Computed values

r2SCAN+rVV10 predicts that Y₂SnTe₄ (4 0 1̄) (No. 12) (top layer half a layer of Sn, then Te, from the bulk band edges) has an electron affinity (EA) of 4.03 eV.
r2SCAN+U predicts that the (0001) surface of InAlVF6 (P312) (ending in half a plane of In over 3 F, from the bulk band edges) has an electron affinity (EA) of 2.01 eV.
hybrid DFT (HSE06) predicts that orthorhombic inverse perovskite Ca₃SiO (0 1 0) (No. 62) (top layer half a layer of Ca, then O, from the bulk band edges) (remark: The ionisation energy lies outside the usual range, so it may be wrong) has an electron affinity (EA) of 1.00 eV.
r2SCAN+rVV10 predicts that the (1 0 0) face of magnesium telluride (MgTe) (No. 136) (top layer Mg, then Te, from the bulk band edges) has an electron affinity (EA) of 3.34 eV.
r2SCAN+rVV10 gives the (10-1) surface of C16H6O8Zn2 (C2/c) (ending in O over CO and H, from the bulk band edges) an electron affinity (EA) of 5.09 eV.
r2SCAN+rVV10 predicts that Cu₄HfTe₄ (1 0 1) (No. 121) (top layer half a layer of Cu, then Te, from the bulk band edges) has an electron affinity (EA) of 3.31 eV.
hybrid DFT (HSE06) gives BaCuScS₃ (1 3 0) (No. 63) (top layer Cu, then Ba, from the bulk band edges) an electron affinity (EA) of 2.63 eV.
hybrid DFT (HSE06) predicts that the (1 1 0) face of manganese disulfate (Mn(SO₄)₂) (No. 12) (top layer O, then O and S, from the bulk band edges) has an electron affinity (EA) of 6.95 eV.
r2SCAN+rVV10 gives K₃NbS₄ (0 1 1) (No. 62) (top layer S, then S, from the bulk band edges) an electron affinity (EA) of 3.27 eV.
DFT (r2SCAN) gives the (111) surface of SrCu2O3 (Cmmm) (ending in O over Cu, from the bulk band edges) an electron affinity (EA) of 3.61 eV.
DFT (r2SCAN) gives pyrite-type palladium difluoride (1 1 0) (top layer half a layer of Pd₂F₂, then F, from the bulk band edges) an electron affinity (EA) of 6.00 eV.
hybrid DFT (HSE06) predicts that Mg₃Te₂Se (0 1 0) (No. 9) (top layer Mg, then MgTeSe, from the bulk band edges) has an electron affinity (EA) of 3.08 eV.
hybrid DFT (HSE06) gives ilmenite silver metaantimonate (0001) (top layer Ag, then 3 O, from the bulk band edges) an electron affinity (EA) of 4.53 eV.
hybrid DFT (HSE06) predicts that CuGaSeS (1 0 1) (No. 24) (top layer Se, then Ga, from the bulk band edges) has an electron affinity (EA) of 4.00 eV.
hybrid DFT (HSE06) predicts that SrMg₂N₂ (101̄0) (No. 164) (top layer half a layer of Sr, then MgN, from the bulk band edges) has an electron affinity (EA) of -0.45 eV.
DFT (r2SCAN) gives Ba₇Sn(BO₃)₆ (112̄0) (No. 148) (top layer half a layer of Ba₂O₂, then Ba, from the bulk band edges) an electron affinity (EA) of -0.53 eV.